Q: What does GLLB-SC give for InAlPSb in Pmm2 (+1.5% biaxial strain in the (010) plane)?
A: The calculated band gap is 0.90 eV.

Task: estimate the rev-vdW-DF2 result for 2H-CSi in #186.
Answer: mean electron mass 0.35 m_e
As measured, CSi (phase not stated) has an electron mass of 0.6 m_e.